Computed values

compound & symmetry & case & functional & remark & result \\
\hline
YAl$_{3}$N$_{4}$ & Cm & $\mathrm{Cd_{Y}}$, chemically ordered alloy & G0W0 from r2SCAN + r2SCAN relaxation energies & the host's gap may be too narrow; not converged with the cell's size; not checked against measurements & acceptor ionization energy (0/1−) 1.04 eV \\
isolated Cl atom on unsupported monolayer MoS$_{2}$ (1H phase) with one upper-surface S vacancy & - & - & transition-state theory on rev-vdW-DF2 on r2SCAN+rVV10 geometries & not checked against measurements; bonds of the sheet break open; new bonds form within the sheet; the guest pulls one of the sheet's atoms from its place; the atom probably desorbs more easily than it passes; rough, by a factor of ten or more; no tunnelling & log10 of the rate of crossing the barrier through the sheet in s⁻¹, from where it lands from above, 25 °C -96.8; log10 of the rate of crossing the barrier through the sheet in s⁻¹, from where it lands from above, 400 °C -35.9 \\
breaking of the Si-Si bond by HF in aqueous solution (SiGe modeled as the cluster Si(OH)$_{3}$-Si(GeH$_{3}$)$_{3}$) & - & 3 additional explicit water molecules, 1 M etchant, associative mechanism & ωB97M-V/C-PCM//B3LYP-D4 & this method missed its lab check; the change with temperature is unreliable & lg(k/s⁻¹) per bond from Eyring theory at 80 °C and c(etchant) = 1 mol/L 1.2 \\
gaseous Cr(CO)4(NMe3) & - & name: tetracarbonyl(trimethylamine)chromium & ωB97M-V without VV10//ωB97X-D3(BJ) & not checked against measurements & isotropic static electronic polarizability 20.9 Å^3 \\